ruthenium thermal ALD on the Ru(10-15) surface by alternating Ru(Me-amd)2(CO)2 and H2O pulses, doses: 10 Pa for 2 s then 100 Pa for 10 s, with 5 s purges, Me-amd: N,N'-dimethylacetamidinate by a mean-field microkinetic model on rev-vdW-DF2 (worse than guessing on published processes) (remark: this model missed its lab check; every site acts as a step edge in the model; the precursor already loosens a ligand as it lands; the model has no sink for the precursor's carbon, so any that stays limits growth; no growth of Ru, with solid C favoured; that may be false, as this functional puts deposition too far uphill; not yet steady) → net Ru growth per cycle (100 °C) 0.13 atoms/nm²